{"formula": "C2 O1 Ti4(001) surface", "sg": "#12", "xc": "r²SCAN", "electron work function [eV]": 3.94}